formula & system & functional & remark & on-site force constant of Zn along the softest direction [eV/Å²] & intermediate principal value of the onsite force-constant tensor Φii of the zinc atom [eV/Å²] & on-site force constant of Zn along the stiffest direction [eV/Å²] \\
\hline
c-boron nitride & Zn_i defect, electrically neutral & HSE06 & from a small supercell, whose images affect the defect strongly & 25.4 & 32.1 & 35.0 \\